DFT results

With r2SCAN meta-GGA, we obtain for KPrO$_2$ in R$\bar{3}$m, #166 an electronic permittivity by r2SCAN of 3.52.
With r2SCAN+rVV10, we obtain for a (001) slab of CsSnTeSe$_2$ in P$\bar{1}$, #2 an ionization potential of 4.65 eV.
Calculations on Mn$_7$Fe$_3$ in P2$_1$, #4 with r2SCAN meta-GGA yield a volume of 13.5 Å³ per atom.
Calculations on La$_3$SnO$_6$ in R$\bar{3}$, #148 with HSE06 hybrid DFT yield a volume of 17.4 Å³ per atom.